- ruthenium monoaluminide (Pm-3m), randomly distributed Nb_Al substitutional defects, 2.8 defects per 100 lattice sites, i.e. 6% of the Al sublattice: PBEsol Fermi-level DOS per atom 0.78 states/(eV atom)